First-principles data

Q: What does rSCAN give for SrGe2Te3 [P-3m1, No. 164]?
A: The formation energy is -0.59 eV per atom.

Q: What does r2SCAN+D3(BJ) give for TiPtS3Se [P3m1, No. 156]?
A: The net magnetic moment is 0.05 μB per atom.

Q: What does LDA give for MgHfPd2 [Fm-3m, No. 225]?
A: The density of states within about 0.2 eV of the Fermi level is 0.592 states/eV per atom and the mean Fermi velocity is 5.914 10⁵ m/s.

Q: What does PBEsol give for CaMg3H4P4 [P2, No. 3]?
A: The formation energy is -0.41 eV per atom.

Task: estimate the SevenNet-l3i5 (machine-learned potential) result for YInSe2 [R-3m, No. 166].
Answer: volume 29.8 Å³ per atom

Q: What does G0W0+BSE give for Rb4HCl2Br [P2/m, No. 10] (ε_[100] = -0.5%, uniaxial)?
A: The binding energy of the lowest direct exciton is 1.419 eV, the energy of the lowest bright exciton is 5.138 eV and the refractive index at 589 nm with excitons is 1.625.

Task: estimate the LDA result for VCo [Pm-3m, No. 221].
Answer: volume 11.3 Å³ per atom

Q: What does HSE06 give for Ba2H2O2ClBr [P3m1, No. 156] (lattice fixed to that of Sr2H2O2ClBr)?
A: The computed smallest direct gap is 6.336 eV.

Q: What does r2SCAN give for CaCuZnAl [R3m, No. 160]?
A: The volume is 20.0 Å³ per atom.

Q: What does PBEsol give for AgAuI2 [C2/m, No. 12]?
A: The elastic Debye temperature is 101.6 K.

Q: What does r2SCAN give for Ba4PtP [P2/m, No. 10]?
A: The shortest distance from P to its first shell of neighbours is 3.146 Å and the longest distance from P to its first shell of neighbours is 3.175 Å.

Task: estimate the LDA result for CsLi2F3 [I4/mmm, No. 139].
Answer: volume 12.4 Å³ per atom

Q: What does rev-vdW-DF2 give for CuGaW2O6 [R3]?
A: The computed band gap is 0.00 eV.

Task: estimate the HSE06 result for ordered Mg0.5Cd0.5GeP1.5As0.5 [P1, No. 1].
Answer: volume 22.9 Å³ per atom

Q: What does HSE06 give for ordered Na0.5Li0.5AuPbTe2 [P2, No. 3] (ε_[100] = -3%, uniaxial)?
A: The computed smallest direct gap is 1.952 eV, the energy relative to the unstrained cell is 2.566 meV/atom and the uniaxial stress, positive in tension is -0.852 GPa.

Q: What does HSE06 give for CsLiMgS2 [I-4m2]?
A: The lattice constant a is 4.193 Å, the lattice constant c is 14.20 Å, the density is 3.036 g/cm³, the mean distance to the nearest neighbour is 2.714 Å and the mean distance from Mg to its 4 nearest neighbours is 2.460 Å.